Calculated properties

Mn incorporated on the Sn sublattice (Mn_Sn) in L12 Pd3Sn (space group Pm-3m) (1 in 8) was studied in r2SCAN+rVV10 (remark: doubtful: the moment doesn't fit the electron count, so bands are partly filled on this k-mesh), where its total spin moment per cell equals 4.896 Bohr magnetons and its maximum atom-resolved spin moment equals 4.367 Bohr magnetons.
A neutral vacancy on the Sb sublattice (V_Sb) (8-fold site) in Rb6AlSb3 (space group P2_1/m) (40-atom cell) was studied in LDA (remark: doubtful: the moment doesn't fit the electron count, so bands are partly filled on this k-mesh), where its total spin moment per cell equals 0.738 Bohr magnetons and its maximum atom-resolved spin moment equals 0.220 Bohr magnetons.
Within r2SCAN+rVV10, Bi incorporated on the Ge sublattice (Bi_Ge) in Fe13Ge3 (space group Pm-3m) (1 in 6) (remark: doubtful) is found to have a total spin moment per cell of 66.14 Bohr magnetons.
Bi incorporated on the Ge sublattice (Bi_Ge) in orthorhombic copper metagermanate (25% Bi) was studied in LDA (remark: not the ground state; doubtful), where its total spin moment per cell equals 0.000 Bohr magnetons and its maximum atom-resolved spin moment equals 0.000 Bohr magnetons.
Within HSE, Sn substituting for Al (site 1 of 4) in NiCu5Al4 (space group P3m1) (25% Sn) (remark: doubtful) is found to have a total spin moment per cell of 1.208 Bohr magnetons and a maximum atom-resolved spin moment of 1.191 Bohr magnetons.
Within r²SCAN, Fe substituting for Cu in H6Cu3ZnO6Cl2 (space group P-3m1) (1 in 6) is found to have a total spin moment per cell of 9 Bohr magnetons and a maximum atom-resolved spin moment of 3.720 Bohr magnetons.
Within LDA, Ru substituting for Ag (site 2 of 2) in Ag2ZnSiO4 (space group Pc) (12.5% Ru) is found to have a total spin moment per cell of 3.001 Bohr magnetons and a maximum atom-resolved spin moment of 2.379 Bohr magnetons.
Within r²SCAN, a neutral Li-on-Cd antisite in LiCdBO3 (space group P-6) (36-atom cell) is found to have a total spin moment per cell of 0.926 Bohr magnetons and a maximum atom-resolved spin moment of 0.071 Bohr magnetons.
Sb incorporated on the Bi sublattice (Sb_Bi) in MnBiNbO5 (space group P1) (1 in 4) was studied in r²SCAN, where its total spin moment per cell equals 0.000 Bohr magnetons and its maximum atom-resolved spin moment equals 4.307 Bohr magnetons.
Within r²SCAN, Ti substituting for Cu in chalcopyrite CuAlS2 (space group I-42d) (1 in 8) is found to have a total spin moment per cell of 2.926 Bohr magnetons and a maximum atom-resolved spin moment of 1.667 Bohr magnetons.
A neutral vacancy on the Ga sublattice (V_Ga) in orthorhombic digallium triselenide (45-atom cell) was studied in GGA-PBEsol (remark: doubtful: the moment doesn't fit the electron count, so bands are partly filled on this k-mesh), where its total spin moment per cell equals 1.772 Bohr magnetons and its maximum atom-resolved spin moment equals 0.478 Bohr magnetons.
A neutral Sc vacancy (12-fold site) in Sc2Co12P7 (space group P-6) (42-atom cell) was studied in GGA-PBEsol, where its total spin moment per cell equals 6.905 Bohr magnetons and its maximum atom-resolved spin moment equals 0.638 Bohr magnetons.
A neutral vacancy on the F sublattice (V_F) (site 2 of 2) in post-perovskite sodium nickel trifluoride (30-atom cell) was studied in OFR2 (remark: not the ground state), where its total spin moment per cell equals 11 Bohr magnetons and its maximum atom-resolved spin moment equals 1.699 Bohr magnetons.
Within mBJ, N incorporated on the O sublattice (N_O) (site 3 of 3) in double perovskite MgLa2HfO6 (8.33% N) is found to have a total spin moment per cell of 1 Bohr magnetons and a maximum atom-resolved spin moment of 0.549 Bohr magnetons.
Within r2SCAN+D3(BJ), a neutral tellurium antisite on the gold site in AuK₅O₂Te (space group #123) (36-atom cell) is found to have a total spin moment per cell of 1 Bohr magnetons and a maximum atom-resolved spin moment of 0.242 Bohr magnetons.
Within PBEsol+SOC, Ag substituting for Mg (site 4 of 4) in Mg7ZnO8 (space group P4/mmm) (1 in 28) is found to have a total spin moment per cell of 0.996 Bohr magnetons, a maximum atom-resolved spin moment of 0.386 Bohr magnetons and a magnitude of the largest atomic orbital magnetic moment of 0.003 Bohr magnetons.